DFT results

1. TiN/HfO2 (1.8 nm)/SiO2 (0.4 nm) with 3 N in the oxygen plane and 4 Pt in the contact plane: PBE work of separation W_sep 3.42 J m⁻²
2. TiC on 1.8 nm HfO2 and 0.4 nm SiO2, cap plane with 1 Al, oxygen plane with 1 N, contact plane with 4 Hf: PBE work of separation W_sep 5.43 J m⁻²